DFT results

Q: What does DFT (r2SCAN) give for orthorhombic Ni2SrP4 (#70)?
A: The rms vibrational amplitude of strontium along a single axis at T = 0 K is 0.045 Å, the rms vibrational amplitude of nickel along a single axis at T = 0 K is 0.042 Å and the rms vibrational amplitude of phosphorus along a single axis at T = 0 K is 0.047 Å.

Task: estimate the r2SCAN+rVV10 result for tetragonal MgCsSb (#129).
Answer: rms vibrational amplitude of cesium along a single axis at T = 0 K 0.049 Å, rms vibrational amplitude of magnesium along a single axis at T = 0 K 0.062 Å and rms vibrational amplitude of antimony along a single axis at T = 0 K 0.042 Å

Task: estimate the DFT (r2SCAN) result for monoclinic ZrCrCuS4 (#8).
Answer: rms vibrational amplitude of copper along a single axis at T = 0 K 0.053 Å, rms vibrational amplitude of chromium along a single axis at T = 0 K 0.043 Å, rms vibrational amplitude of zirconium along a single axis at T = 0 K 0.042 Å and rms vibrational amplitude of sulfur along a single axis at T = 0 K 0.049 Å

Task: estimate the DFT (r2SCAN) result for tetragonal ZnBaPF (#129).
Answer: rms vibrational amplitude of barium along a single axis at T = 0 K 0.038 Å, rms vibrational amplitude of zinc along a single axis at T = 0 K 0.048 Å, rms vibrational amplitude of phosphorus along a single axis at T = 0 K 0.052 Å and rms vibrational amplitude of fluorine along a single axis at T = 0 K 0.064 Å

Q: What does DFT (r2SCAN) give for cubic AlZrCo2 (#225)?
A: The rms vibrational amplitude of cobalt along a single axis at T = 0 K is 0.040 Å, the rms vibrational amplitude of zirconium along a single axis at T = 0 K is 0.033 Å and the rms vibrational amplitude of aluminum along a single axis at T = 0 K is 0.048 Å.

Task: estimate the DFT (r2SCAN) result for orthorhombic RbInSe2O6 (#62).
Answer: rms vibrational amplitude of rubidium along a single axis at T = 0 K 0.054 Å, rms vibrational amplitude of indium along a single axis at T = 0 K 0.036 Å, rms vibrational amplitude of selenium along a single axis at T = 0 K 0.041 Å and rms vibrational amplitude of oxygen along a single axis at T = 0 K 0.066 Å

Q: What does r2SCAN+U give for monoclinic BaCo3P4O14 (#14)?
A: The rms vibrational amplitude of barium along a single axis at T = 0 K is 0.038 Å, the rms vibrational amplitude of cobalt along a single axis at T = 0 K is 0.043 Å, the rms vibrational amplitude of phosphorus along a single axis at T = 0 K is 0.040 Å and the rms vibrational amplitude of oxygen along a single axis at T = 0 K is 0.057 Å.

Q: What does DFT (r2SCAN) give for hexagonal Be5Sc (#191)?
A: The rms vibrational amplitude of scandium along a single axis at T = 0 K is 0.043 Å and the rms vibrational amplitude of beryllium along a single axis at T = 0 K is 0.064 Å.

Task: estimate the r2SCAN+U result for monoclinic VFe3Zn2O8 (#12).
Answer: rms vibrational amplitude of zinc along a single axis at T = 0 K 0.041 Å, rms vibrational amplitude of iron along a single axis at T = 0 K 0.040 Å, rms vibrational amplitude of vanadium along a single axis at T = 0 K 0.038 Å and rms vibrational amplitude of oxygen along a single axis at T = 0 K 0.052 Å

Q: What does DFT (r2SCAN) give for hexagonal CuGd3SiS7 (#173)?
A: The rms vibrational amplitude of gadolinium along a single axis at T = 0 K is 0.035 Å, the rms vibrational amplitude of copper along a single axis at T = 0 K is 0.048 Å, the rms vibrational amplitude of silicon along a single axis at T = 0 K is 0.047 Å and the rms vibrational amplitude of sulfur along a single axis at T = 0 K is 0.050 Å.

Task: estimate the r2SCAN+rVV10 result for monoclinic C8H10O8P2U (#14).
Answer: rms vibrational amplitude of uranium along a single axis at T = 0 K 0.032 Å, rms vibrational amplitude of hydrogen along a single axis at T = 0 K 0.137 Å, rms vibrational amplitude of carbon along a single axis at T = 0 K 0.064 Å, rms vibrational amplitude of phosphorus along a single axis at T = 0 K 0.048 Å and rms vibrational amplitude of oxygen along a single axis at T = 0 K 0.069 Å

Task: estimate the r2SCAN+U result for TiNb3O6 (R-3).
Answer: rms vibrational amplitude of titanium along a single axis at T = 0 K 0.038 Å, rms vibrational amplitude of niobium along a single axis at T = 0 K 0.030 Å and rms vibrational amplitude of oxygen along a single axis at T = 0 K 0.053 Å

Q: What does DFT (r2SCAN) give for orthorhombic Au2Ca (#74)?
A: The rms vibrational amplitude of calcium along a single axis at T = 0 K is 0.056 Å and the rms vibrational amplitude of gold along a single axis at T = 0 K is 0.040 Å.

Task: estimate the r2SCAN+U result for rhombohedral TiNiCa2O6 (#148).
Answer: rms vibrational amplitude of calcium along a single axis at T = 0 K 0.050 Å, rms vibrational amplitude of nickel along a single axis at T = 0 K 0.031 Å, rms vibrational amplitude of titanium along a single axis at T = 0 K 0.038 Å and rms vibrational amplitude of oxygen along a single axis at T = 0 K 0.058 Å

Task: estimate the DFT (r2SCAN) result for orthorhombic ZrLu2O5 (#63).
Answer: rms vibrational amplitude of lutetium along a single axis at T = 0 K 0.029 Å, rms vibrational amplitude of zirconium along a single axis at T = 0 K 0.032 Å and rms vibrational amplitude of oxygen along a single axis at T = 0 K 0.056 Å

Q: What does DFT (r2SCAN) give for hexagonal PdEuP (#194)?
A: The rms vibrational amplitude of europium along a single axis at T = 0 K is 0.037 Å, the rms vibrational amplitude of palladium along a single axis at T = 0 K is 0.039 Å and the rms vibrational amplitude of phosphorus along a single axis at T = 0 K is 0.052 Å.